{"compound": "a free-standing (101) film of 10 cation layers cut from polar orthorhombic (Pca21) HfO2", "system": "polar axis c, bare", "method": "r²SCAN on r²SCAN+rVV10 geometries", "remark": "not checked against measurements", "polymorph energy of the bulk from which the slab was cut, measured from the monoclinic (P21/c) bulk [meV per cation]": 61.7}